Al_Ni (site 3 of 3) in Ba6Ni5O15 (R32) (1 in 5) was studied in HLE17, where its total spin magnetic moment of the cell equals 3 μB and its max. atomic spin moment ms equals 1.626 μB.
Within PET-MAD-S 1.6+D3(BJ) (machine-learned potential), neutral V_Al (site 4 of 5) in Ga2Al5Sb7 (R3m) (42-atom cell, from the pure elements) is found to have a ΔEf of 2.77 eV.
Within mBEEF, neutral Zn_Te in Zn4Se3Te (I-42m) (32-atom cell) is found to have a total spin magnetic moment of the cell of 1.999 μB and a max. atomic spin moment ms of 0.212 μB.
The (100) surface plane of Sc4Ge2O (I4/mmm) (10.3 Å film) was studied in DFT-PBEsol, where its N(E) within ~0.2 eV of EF equals 0.985 states/eV per atom.